{"compound": "RuNi", "space_group": "P4/mmm, No. 123", "system": "+1.5% shear strain between [001] and [100]", "method": "r²SCAN", "remark": "without LO-TO splitting", "highest zone-center phonon frequency [cm-1]": 240}